## L12 Pt<sub>3</sub>Ti, ε_[110] = -1%, uniaxial
vdW-DF3-opt2 results
remark: doubtful
mean density of states in a window of roughly ±0.2 eV centred on E<sub>F</sub>: 0.465 states/eV per atom
⟨v<sub>F</sub>⟩: 2.383 10⁵ m/s

## TiMoReS<sub>6</sub> (titanium molybdenum rhenium sulfide) [Cm]
rev-vdW-DF2 results
mean density of states in a window of roughly ±0.2 eV centred on E<sub>F</sub>: 0.206 states/eV per atom

## B2 RuV [Pm-3m], ε_[111] = +2.4%, uniaxial
WC results
mean density of states in a window of roughly ±0.2 eV centred on E<sub>F</sub>: 1.694 states/eV per atom
⟨v<sub>F</sub>⟩: 2.955 10⁵ m/s

## MnTe<sub>2</sub> (manganese telluride) [R-3m], -0.8% isotropic strain within the (0001) plane
rev-vdW-DF2 results
mean density of states in a window of roughly ±0.2 eV centred on E<sub>F</sub>: 0.719 states/eV per atom
spin polarization ratio near the Fermi energy: -20.11 %
largest on-site spin moment: 2.871 μB
strain energy: 0.622 meV/atom
average in-plane stress (tensile positive): -0.453 GPa
measured: unstrained MnTe2 (cubic, Pa-3): ordered moment 5 μB (for Mn, 4.2 K)